* Hf2Pb2N3F3 in Pmmm: r2SCAN meta-GGA (remark: doubtful: so small a gap may close between the k-points) calculated band gap 0.03 eV
* strontium magnesium niobate in P-3m1, +1% uniaxial strain along [11-20]: WC calculated band gap 2.62 eV